Calculated properties

r2SCAN ΔSCF predicts that an In atom (with a share of the trapped electrons; neighbours O at 2.06, 2.20, 2.25, 2.26 and 2.42 Å; nearest metal In at 2.93 Å; 3.33 Å from the defect) at an O vacancy holding one H (charge -1; as H on metal; the missing O was bonded to 2 In and 1 Ga; nearest metals Ga at 1.9 Å, In at 2.3 Å, In at 2.3 Å, In at 3.3 Å and In at 3.5 Å) in amorphous phase of In-Ga-Zn-O with 3:2:1 cation stoichiometry (remark: not checked against measurements; a learned potential made the glass; it may ionize in a larger cell; metals trap two of the electrons, and in HSE06 such forms are almost never as stable as charge +1; without the cell's charged background, about 0.2 eV higher per unit of positive charge) has an In 3d BE shift vs. mean In BE of the defect-free film of -0.29 eV.
binary-encounter-Bethe (BEB) theory on Hartree-Fock orbitals with an ωB97M-V threshold gives gaseous SiCl3(dmae) (name: trichloro(2-dimethylaminoethoxy)silane) (remark: this method missed its lab check) a maximum total electron-impact ionization cross section of 24.8 Å².
DFT-r2SCAN gives interstitial H near the interface of SiO2 on relaxed Si0.5Ge0.5(001) (0.3 Å deep in Si₀.₅Ge₀.₅ from interface 1, bonded to 2 Si in the +1 charge state and to 1 Si in the -1 state) (remark: one site in one model; shallow levels aren't counted) a stable charge state at the VBM of Si₀.₅Ge₀.₅ of 1 e and a stable charge state for the Fermi level at the Si₀.₅Ge₀.₅ conduction band minimum of -1 e.
r2SCAN on HSE06 geometries gives a C_{O}-Si_{Zr} pair in monoclinic ZrO₂ (charge -1, spin 1/2, on the O site with 4 Zr at a mean 2.21 Å, about C1 symmetry, nucleus: Zr with 6 O at 2.04 to 2.30 Å and 1 C at 2.38 Å, 2.38 Å from the atom with the most spin) (remark: this charge is never the stable one; the isotropic part lacks core polarization; in a test radical the isotropic part was over 25% off the all-electron value) a ⁹¹Zr anisotropic hyperfine coupling constant b (A∥ = a + 2b) of -10.9 MHz.
HSE06 ΔSCF on r2SCAN+rVV10 geometries predicts that a C atom (bonded to 2 C and N) of intact adsorbed aniline on pristine Cu₂O (111) facet (areal coverage of 0.81 per square nanometer) (remark: not checked against measurements; another termination may be more stable; the surface is metastable, as it has a lower form; includes a rearrangement of the slab; less sure, as electrons probably drifted into a level that the hole pulls down) has a C 1s core-level shift relative to C bonded to N and 2 C in gas-phase aniline of -0.13 eV.
RPBE gives W diffusion along the coincidence interface of Ru(0001) with N-terminated TiN(111) (matched at 16:13 surface cells, rotated by 13.9°, TiN strained by 0.3% and 0.3%) (remark: the same calculation in r2SCAN missed its lab check; an idealized interface) an energy of the segregated solute minus that at its most stable site in bulk Ru of -0.86 eV.
ωB97X-D3(BJ) gives the gas-phase oxidative addition Ru(PhEt) + HBr → RuH(PhEt)Br (PhEt: ethylbenzene) a q(Ru) (Hirshfeld, product) of 0.30 e.
DFT-r2SCAN predicts that an O atom (bonded to 2 In and 1 Ga; 3.48 Å from the defect) at an O vacancy (charge 0; the missing O was bonded to 2 In and 1 Zn; nearest metals In at 1.9 Å, Zn at 2.3 Å, Zn at 2.6 Å, In at 2.7 Å and Zn at 3.2 Å) in amorphous phase of In-Ga-Zn-O with 2:1:2 cation stoichiometry (remark: such values missed their lab check; a learned potential made the glass; it may ionize in a larger cell) has a C_Q (e²qQ/h) of ¹⁷O of 5.09 MHz and a η (EFG) of 0.38.
PBE0-D3(BJ)//ωB97X-D3(BJ) gives the gas-phase dissociative electron attachment e⁻ + LaCl2(OEt) → LaCl(OEt) + Cl⁻ (remark: not checked against measurements) a thermodynamic threshold (T = 0 K) of 1.69 eV.
r2SCAN with semicore states predicts that an O atom (bonded to 1 In and 2 Ga at 1.90 to 2.15 Å) in amorphous In-Ga oxide (In:Ga = 1:2) (defect-free, quenched sample 5) (remark: such values missed their lab check; a learned potential made the glass) has a C_Q (e²qQ/h) of ¹⁷O of 3.09 MHz.
r2SCAN-D4/SMD//B3LYP-D4 gives the aqueous cleavage of the Ge-Ge bond of GeH2-Ge on an edge of a ten-atom cage cut from germanium and capped with H, as on a (100) face (a cluster model of germanium) by HF (1 M etchant, +3 explicit H2O, direct reaction, no adduct formed) (remark: this method missed its lab check; the change with temperature is unreliable; ωB97M-V's barriers for Ge and SiGe are far above those from measured etch rates) a log10 of the per-bond transition state theory rate in s⁻¹ at 80 °C in 1 M etchant of -11.5.
r2SCAN+rVV10 gives the ligand transfer F* + TiCl4 → Cl* + TiFCl3, which hands Cl to a top Ga atom (originally bonded to 5 F) on glassy GaF₃ (1.39 nm^2 surface supercell) (remark: not checked against measurements; one site of one small amorphous model) a reaction energy at infinite separation of both reactants and products of -0.57 eV, an E(adsorbed products) − E(separated reactants) of -1.20 eV and a desorption energy of the product molecule of 0.63 eV.
PBEsol on HSE06 geometries predicts that Be on Ga's site next to Ca on Ga's site in β-Ga2O3 in C2/m (charge -1, spin 1/2, on the Ga site with 4 O at a mean 1.84 Å and the Ga site with 6 O at a mean 2.00 Å, about C1 symmetry, nucleus: Ca with 6 O at 2.15 to 2.35 Å, part of the defect, 2.33 Å from the atom with the most spin) (remark: the isotropic part lacks core polarization) has an A_iso(⁴³Ca) of 1.83 MHz and an anisotropic ⁴³Ca hyperfine constant b (A∥ = a + 2b) of -0.38 MHz.
B3LYP-D4/C-PCM with 12 explicit outer waters gives aqueous [Ti(C6H4O2)(H2O)4]⁺ (octahedral, doublet, ligand bound by 2 phenolic O; ligand, in any protonation state: catecholate) a mean bond length from Ti to the ligand's phenolic O of 2.010 Å, an average Ti–OH₂ bond length of 2.101 Å, a number of H-bonds donated to outer-shell waters of 8 and a count of accepted hydrogen bonds from outer-sphere water of 4.
HSE06 ΔSCF on r2SCAN+rVV10 geometries gives a C atom (bonded to H, N and 2 C; one of 2 alike) of intact adsorbed SiH3(NiPr2) on monoclinic HfO₂ (1̄11) surface after fluorination (18.3 × 10¹⁴ F atoms/cm²) (areal coverage of 0.76 per square nanometer) (remark: not checked against measurements; the surface is metastable, as it has a lower form; a bond of the surface opens) a core-level C 1s binding-energy shift (relative to C bonded to H, N and 2 C in gaseous SiH3(NiPr2)) of 0.01 eV.
r2SCAN+rVV10 predicts that a surface Ir atom (bonded to 9 Ir, and to 2 C of the adsorbate; 0.2 Å above the adsorbate-free surface's top heavy atom) beside intact adsorbed CoCp2 on clean (111) surface of iridium (areal coverage of 0.98 per square nanometer) (remark: partly dissociated, with a bond stretched by over 18%; may be in another magnetic state) has a minimum Ir–Ir bond length of 2.69 Å, an Ir-Ir bond length (max) of 2.85 Å and a length of the Ir-C bond to the adsorbed species of 2.19 Å.